Calculated properties

Q: What does LDA give for intermetallic Sr₂AgZn (Fm3̄m)?
A: The calculated electronic band gap is 0.00 eV.

Task: estimate the HSE result for Sb₄AlNAs₄ (I4̄) (uniaxial strain ε = -0.5% along [110]) (remark: doubtful).
Answer: calculated electronic band gap 0.29 eV

Q: What does DD-r2SCANH give for cadmium tin telluride (Cd₄SnTe₅) (Imm2)?
A: The calculated electronic band gap is 1.78 eV.

Task: estimate the mBEEF result for intermetallic Fe₈In (I4/mmm).
Answer: calculated electronic band gap 0.00 eV

Task: estimate the HSE result for Zn₂SnSiAs₃P (P1).
Answer: calculated electronic band gap 1.61 eV

Task: estimate the HSE result for LaIrIn5 (P4/mmm).
Answer: calculated electronic band gap 0.00 eV

Task: estimate the HSE result for lanthanum scandium oxide (La₄Sc₂O₉) (Cm).
Answer: calculated electronic band gap 4.64 eV

Task: estimate the optB86b-vdW result for alpha-CdSO₄.
Answer: calculated electronic band gap 3.30 eV

Task: estimate the r2SCAN+SOC result for TaVCu6Zn4 (I4/mmm) (at 15 GPa).
Answer: calculated electronic band gap 0.00 eV

Q: What does SCAN+rVV10 give for lithium aluminum sulfide (LiAlS₂) (P3̄m1)?
A: The calculated electronic band gap is 3.27 eV.

Q: What does GGA-PBEsol give for NaClF (I4/mmm)?
A: The calculated electronic band gap is 1.89 eV.

Q: What does LDA give for AgCuPS₄ (I4̄) (-1.5% isotropic strain within the (001) plane)?
A: The calculated electronic band gap is 0.00 eV.

Task: estimate the TM result for ordered Mg₀.₅Zn₀.₅S (R3m) (-4.5% isotropic strain within the (0001) plane).
Answer: calculated electronic band gap 2.65 eV

Task: estimate the DD-RSH-CAM result for ordered ZnS₀.₅Se₀.₅ (I4̄2d) ((110) in-plane biaxial strain of +1%, no out-of-plane cell relaxation).
Answer: calculated electronic band gap 3.23 eV

Task: estimate the GGA-PBEsol result for BeCd₃S₂Se₂ (R3m) ((101̄0) in-plane biaxial strain of +1%, no out-of-plane cell relaxation).
Answer: calculated electronic band gap 0.74 eV

Q: What does HSE give for magnesium mercury zinc selenide (MgHgZn₂Se₄) (R3m) (at the lattice parameters of MgHgZn₂S₄)?
A: The calculated electronic band gap is 1.69 eV.